First-principles data

| Compound | Space group | Theory | Remark | ΔE_mix vs. Amm2 PtPdSi and Amm2 NiPdSi [meV atom⁻¹] |
|---|---|---|---|---|
| Ni₂PtPd₃Si₃ | Amm2, #38 | LDA | doubtful: it includes the strain energy of another functional's geometry | 29.10 |